crystal	system	functional	remark	Hf 4f7/2 core ionization energy (relative to the vacuum level of the surface with no adsorbate, calibrated using one experimental peak) [eV]
HfO₂(1̄11) (monoclinic, hydroxylated, 2.3 terminal OH nm⁻² + 2.3 bridging OH nm⁻²)	Hf atom (in C12H30HfN3; bonded to 3 N and C, and to 2 O of the surface) of the adsorbed product of the step O-H* + Hf(NEt2)4 → O-Hf(NEt2)3* + HNEt2, adsorbed at an areal density of 0.76/nm²	r²SCAN ΔSCF on r²SCAN+rVV10 geometries	its lab check passed, but had no case like this; its calibration, in a metal, may not carry over; the product may have lower forms; less sure for a transition metal in a compound	20.66